sulfur interstitial in the subsurface region of ScSi(010) (Sc-terminated), axes c < a < b, 1.7 S atoms/nm², most stable site within 2.15 Å below the surface by r2SCAN+rVV10 on rescaled rev-vdW-DF2 geometries (remark: the same calculation in rev-vdW-DF2 missed its lab check on pure metals; run without spin, though it may be magnetic; metastable, as a structure with a displaced host atom lies over 1 eV lower) → S absorption energy relative to H2S(g) − H2(g) (negative if exothermic) 1.79 eV, relative energy vs. surface S 4.08 eV
amorphous InZnO_x (In/Zn = 1/1), Zn atom (bonded to 4 O at 1.87 to 2.11 Å), quenched sample no. 5, free of defects by LAK on r2SCAN geometries (remark: such values missed their lab check; a learned potential made the glass) → ⁶⁷Zn quadrupolar coupling constant C_Q 31.6 MHz
Zn2SnO4 (P4122), with 25% of Sn replaced by Hf (3.1 × 10^21 cm^-3), neutral dopants arranged periodically, fixed undoped r2SCAN cell, without spin-orbit interaction by TASK on r2SCAN geometries (remark: the same calculation in HSE06 missed its lab check) → calculated ΔEg on doping (host-like band edges) 0.328 eV
ferroelectric orthorhombic hafnium oxide, substitutional fluorine impurity at the oxygen site next to a substitutional carbon impurity at the oxygen site, charge 0, spin 1/2, on the O site with 3 Hf at a mean 2.10 Å and the O site with 4 Hf at a mean 2.18 Å, about C1 symmetry, nucleus: O with 3 Hf at 2.07 to 2.12 Å, 4.27 Å from the atom with the most spin by HSE06 (remark: this charge is never the stable one; the electron may be partly the host's own) → ¹⁷O Fermi contact term -11.0 MHz, axial component of the ¹⁷O hyperfine tensor, (A∥ − A_iso)/2 -3.06 MHz, ¹⁷O NQCC 1.85 MHz, EFG asymmetry parameter η 0.57, Voronoi atomic spin population ρ 0.017 electrons, s contribution to the site's PAW-sphere spin magnetisation 0.001 electrons
O-covered RuAl(110) surface with Al/Ru termination (atomic O adlayer), surface cell area 1.01 nm² by r2SCAN+rVV10//rev-vdW-DF2 (remark: not checked against measurements; the slab's lower magnetic state isn't used) → mean reaction energy per adsorbate for forming the adlayer from O2(g), at 1.0 nm⁻² -3.35 eV, mean reaction energy per adsorbate for forming the adlayer from O2(g), at 3.9 nm⁻² -3.29 eV, mean reaction energy per adsorbate for forming the adlayer from O2(g), at 5.9 nm⁻² -3.32 eV, mean reaction energy per adsorbate for forming the adlayer from O2(g), at 7.9 nm⁻² -3.27 eV
low-cristobalite SiO2 (101) facet terminated by single silanols at 4.9/nm², C atom (in C4H12NO3Si; bonded to 2 H, N and C) of the adsorbed product of the step O-SiH2(NEt2)* + O3 → O-SiH2(NEtCHMe-OOOH)* (earlier: SiH2(NEt2)2 binds at O-H and loses NEt2 as HNEt2), areal coverage of 0.61 per square nanometer by HSE06 ΔSCF on r2SCAN+rVV10 geometries (remark: not checked against measurements; the product may have lower forms) → shift in C 1s binding energy relative to C bonded to 2 H, N and C in gas-phase SiH2(NEt2)2 (BDEAS) 0.23 eV
polar Pca2₁ phase of HfO2 with 12.5 cat.% Ce, 0% biaxial strain relative to the polar phase's (111) plane, lowest-energy orientation for this phase, one Hf28Ce4O64 SQS cell by r2SCAN (remark: not checked against measurements) → ΔE relative to the polar Pca2_1 film 0.0 meV per formula unit
cubic indium oxide, substitutional osmium impurity at the indium site, charge +1, spin 1, on the In site with 6 O at a mean 2.18 Å, about Ci symmetry, nucleus: Os with 6 O at 1.99 to 2.05 Å, part of the defect and with the most spin by DD-PBE0 on HSE06 geometries (remark: transition-metal guests' couplings missed their lab check; much of the isotropic part may be the PAW potential's error; the PAW potential made test molecules' isotropic parts too large; the orbital term is left out, and may be large; the isotropic part lacks core polarization) → ¹⁸⁹Os HFC constant a_iso -365 MHz